First-principles data

Formula	Space group	System	Theory	Remark	Result
monoclinic ZrO2	P21/c	Cr on Zr's site, net spin 0 μB at charge +2 and 1 μB at charge +1	HISS	the same atoms are lower as another defect; the spin is unsure; a lower electronic state was found; the host also self-traps holes; such values missed their lab check	vertical photoionization energy for hole emission from charge state +2 1.84 eV
asymmetric 44.4° grain boundary (1 -11 5)/(-1 -1 1) (Σ21) in fluorite PtAl2	-	-	PBEsol + SOC + Landauer transport	the same calculation in r2SCAN missed its lab check on pure metals' clean boundaries	RA product 1.07 fΩ m²; electron reflection coefficient R (mean), (1 -11 5) side incidence 47.7 %; electron reflection coefficient R (mean), (-1 -1 1) side incidence 49.0 %; areal Landauer conductance 0.4535 ×10¹⁵ S/m²
amorphous MoO3 with an OH density of 4.1 nm⁻², as a model of native Mo oxide	-	reaction Ru(tmm)(CO)3 → Ru(tmm)(CO)2* + CO (Ru(tmm)(CO)3 = tricarbonyl(trimethylenemethane)ruthenium) at a full inhibitor layer of acetic acid (bound by AcOH + OH* → C2H3O2* + H2O; 4.1 per nm²), less one molecule per cell,, surface cell area 1.46 nm², p = 10 Pa	transition-state theory on HSE06-D3(BJ)//r2SCAN+rVV10	not checked against measurements; a structure isn't fully relaxed; from a constrained structure, not a true saddle; one patch of a glass that a learned potential made; the reference layer relaxed to a lower form; with estimated vibrations	log k (base 10, k in s⁻¹) for the surface reaction from the adsorbed state at 250 °C -3.6
clean Ge(001)-(2×1)	-	reaction Si2H6(g) → SiH3* + SiH3* (dissociative adsorption; the two halves go to the two atoms of one dimer) at whichever two nearby dimer atoms give the lowest path (bare Ge and bare Ge), 2.56 nm² simulation cell	transition-state theory on r2SCAN+rVV10	this method missed its lab check on barriers; a lower path may exist	base-10 logarithm of the per-site rate (s⁻¹, per free site) of barrier crossing from the gas at 1 Torr and 300 °C -1.5; base-10 logarithm of the per-site rate (s⁻¹, per free site) of barrier crossing from the gas at 1 Torr and 400 °C -1.0; base-10 logarithm of the per-site rate (s⁻¹, per free site) of barrier crossing from the gas at 1 Torr and 500 °C -0.6; lg(k/s⁻¹), adsorbed state → TS, at 300 °C 5.0; lg(k/s⁻¹), adsorbed state → TS, at 400 °C 6.1; lg(k/s⁻¹), adsorbed state → TS, at 500 °C 7.0